DFT results

PdNi₅(101̄0) surface [P6̄2m], slab thickness = 15.1 Å
functional: DFT (PBEsol)
magnetization M: 0.62 Bohr magnetons per atom

HfV₂SnS₈ [Pm]
functional: r²SCAN+D3(BJ)
magnetization M: 0.17 Bohr magnetons per atom

TiSiSb(100) surface [P4/nmm], slab thickness = 7.2 Å
functional: PET-OMAD-S (machine-learned potential)
γ_surf: 1.52 J m-2

YGa₆Al [P4/mmm], neutral Ga vacancy (VGa) (site 1 of 2), 64-atom supercell
functional: r2SCAN meta-GGA
density of states within about 0.4 eV of the Fermi energy: 0.388 states/eV per atom

Y₂OS₂(001) surface [P2₁/c], slab thickness = 10.1 Å
functional: HSE03
IP: 6.58 eV

TaMo6 [R-3m], (0001) surface, 12.7 Å film
functional: r2SCAN meta-GGA
γ_surf: 3.43 J m-2

MnGaGe [P4/nmm], Pb replacing Ge (PbGe), 25% Pb substitution
functional: r2SCAN meta-GGA
density of states within about 0.4 eV of the Fermi energy: 0.432 states/eV per atom
spin polarisation near the Fermi level: -29.44 %
total spin magnetic moment of the cell: 13.82 μB
maximum site-projected spin moment: 3.633 μB

Cd₂Hg₂Se₃Te [P1]
functional: r2SCAN meta-GGA
unit-cell edge length a: 4.433 Å
lattice parameter b: 7.660 Å
c: 7.662 Å

SiC [P3m1]
functional: DFT-LDA
optical transition energy (median): 7.317 eV

wolframite-type InVO₄, As replacing O (As_O) (2-fold site), 1 out of 16
functional: r²SCAN+rVV10
computed energy separation between the highest filled and lowest empty states: 0.686 eV

TlNi3O6 [C2/m], (010) surface, 12.7 Å film
functional: r2SCAN meta-GGA
remark: doubtful
conduction band minimum below the vacuum level: 5.40 eV

CaZnPtGe₂ [I4̄m2], Cd replacing Ca (CdCa), 1 out of 5
functional: DFT (PBEsol)
density of states within about 0.4 eV of the Fermi energy: 0.337 states/eV per atom